First-principles data

compound  space group  system  functional  remark  result
alpha-Sn(311) slab  Fd-3m, No. 227  12.0 Å thick hydrogen-passivated film  DFT (PBE)  -  CBM depth below vacuum 4.47 eV
NbMoRu6  P4/mmm  neutral C interstitial, under +2% of biaxial strain in the (001) plane, 32-atom cell  DFT (PBE)  -  electronic density of states near the Fermi level (within about 0.4 eV) 0.927 states/eV per atom
CdAlCrS4  Imma  -  DFT-LDA  -  magnetic moment per atom 0.43 μB/atom
SiGe3H  -  two-dimensional crystal  vdW-DF  -  ionization potential (IP) 4.49 eV
LiNb2O5  Pmmn  (010) surface, 18.2 Å film  DFT (PBEsol)  -  WF 3.36 eV
epsilon-TiO(10-10) slab  -  11.4 Å slab  DFT-LDA  -  mean nearest-neighbor separation 1.988 Å; z_max − z_min of the slab's atomic positions 9.586 Å; shortest interatomic distance 1.947 Å
ordered RuP0.5Sb0.5(010) slab  Pmn2_1, No. 31  6.5 Å slab  DFT (PBE)  -  calculated VBM–CBM gap 0.00 eV
ordered Sc0.75Al0.25N  I4/mmm, No. 139  neutral missing Al atom, supercell of 32 atoms  DFT (PBE)  doubtful: the moment doesn't fit the electron count, so bands are partly filled on this k-mesh  total spin magnetic moment of the cell 1.296 μB; largest on-site spin moment 0.148 μB